Simulation summary

Q: What does ωB97M-V//ωB97X-D3(BJ) give for the post-reaction complex of the ligand exchange RhF₆ + In(CH₃)₃ → Rh(CH₃)F₅ + In(CH₃)₂F in the gas phase (quartet spin state) (remark: not checked against measurements)?
A: The enthalpy minus the summed enthalpies of the isolated reactants, all at 298 K is -519.6 kJ/mol.

Task: estimate the ωB97M-V//ωB97X-D3(BJ) result for the initial complex formed between Rh(CH₂CHCH₂)(CO)₂ and PH₃ in the gas phase before protolytic cleavage to Rh(PH₂)(CO)₂ and CH₃CHCH₂ (singlet spin state) (remark: not checked against measurements).
Answer: enthalpy minus the summed enthalpies of the isolated reactants, all at 298 K -36.5 kJ/mol